When a slab model of the monoclinic HfO2 (100) surface (P21/c, free-standing, 6 cation layers) (bare 2×1 slab) is calculated with one-shot HSE06 on r²SCAN+rVV10 orbitals and geometries (remark: not checked against measurements), the E_surf (mean of both faces) is 1.8 J/m2 and the energy measured from that of the bulk P21/c monoclinic structure is 516.7 meV per cation.

We ran rev-vdW-DF2 on the (101) facet of orthorhombic platinum silicide (space group Pnma) (outer planes as cut: Si/Si/Si/Pt at depths of 0.0/0.8/1.5/1.6 Å, axes: 5.7 × 3.6 × 6.0 Å) (remark: not checked against measurements) and found that its E_surf (at mid-range chemical potentials) is 1.7 J/m2, its E_surf (Si-poor limit) is 1.8 J/m2 and its E_surf (Si-rich limit) is 1.6 J/m2.

We ran HSE06 on r²SCAN+rVV10 geometries on an isolated slab with 6 metal-atom layers built from bulk ferroelectric Pca21 ZrO2 in the (100) orientation (polar axis ∥ c, surface O-to-F exchange (2 F per O) at a coverage of 2 exchanged O per 26 Å² on each face) (remark: not checked against measurements) and found that its E_surf (mean of both faces, relative to the crystal and free HF and H2O at 0 K) is -1.1 J/m2, its relative energy (references: monoclinic P21/c bulk, free HF and free H2O, 0 K) is -233.2 meV per cation, its energy of the uncleaved crystal above the bulk monoclinic phase (space group P21/c) is 62.7 meV per cation, its reaction energy ΔE_r of the pristine film with HF, releasing H2O, per O replaced by 2 F (negative if favourable) is -1.991 eV, its magnitude of the vacuum-level offset between the two faces is 0.00 eV and its change in ionization potential relative to the bare film (from the bulk VBM, averaged over both surfaces) is 1.70 eV.

We ran RPBE//rev-vdW-DF2 on the (112) surface of Pt2Si (space group I4/mmm) (axes: 4.0 × 4.0 × 6.0 Å) (remark: not checked against measurements) and found that its E_surf is 1.2 J/m2.

When an isolated slab with 8 metal-atom layers built from bulk ferroelectric Pca21 Hf0.5Zr0.5O2 in the (101) orientation (P_s along c, interleaved Hf and Zr atomic layers, H⁺(ads) on the negative surface and OH⁻(ads) on the positive, 1 each per 37 Å² cell) is calculated with PBEsol on r²SCAN+rVV10 geometries (remark: not checked against measurements), the E_surf (mean of both faces, relative to the crystal and free H2O at 0 K) is 1.2 J/m2, the relative energy ΔE taking the bulk m-phase (P21/c) and isolated H2O at 0 K as zero is 397.4 meV per cation, the energy of the uncleaved crystal above the bulk monoclinic phase (space group P21/c) is 55.2 meV per cation and the reaction energy relative to the bare film per pair of charges added to the surfaces, with uptake of H2O (negative if favorable) is -2.941 eV.

When an unsupported 3-cation-layer slab model of the brookite TiO2 (001) surface (indices based on a 9.2 × 5.4 × 5.1 Å unit cell, bare surfaces) is calculated with PBEsol on r²SCAN+rVV10 geometries (remark: not checked against measurements; it may have no barrier to the lower form; only metastable), the E_surf (mean of both faces) is 1.2 J/m2 and the magnitude of the vacuum-level offset between the two faces is 0.00 eV.

When the (211) surface of Al3Ta (space group I4/mmm) (outer planes as cut: Al/Al/Ta/Al at depths of 0.0/0.4/0.8/1.3 Å, axes: 3.8 × 3.8 × 8.6 Å) is calculated with RPBE//rev-vdW-DF2 (remark: not checked against measurements), the E_surf (at mid-range chemical potentials) is 1.9 J/m2.

We ran optB88-vdW//rev-vdW-DF2 on the (001) facet of monoclinic CuAl (space group C2/m) (outer planes as cut: Al/Al/Al/Cu at depths of 0.0/0.2/0.4/1.7 Å, axes: 12.1 × 4.1 × 6.9 Å) (remark: not checked against measurements) and found that its E_surf (at mid-range chemical potentials) is 1.4 J/m2.